Simulation summary

Compound & System & Functional & Remark & ¹⁷O quadrupolar coupling constant C_Q [MHz] \\
\hline
a-InGaZnO4 obtained at a quenching rate of 270 K ps⁻¹ & O atom (bonded to 1 In and 2 Ga; 2.88 Å from the defect) at an O vacancy (charge 0; the missing O was bonded to 2 In, 1 Ga and 1 Zn; nearest metals Ga at 1.5 Å, Zn at 2.2 Å, In at 2.3 Å, In at 2.8 Å and Ga at 3.3 Å) & HSE06 on r2SCAN geometries & such values missed their lab check; a learned potential made the glass & 6.15 \\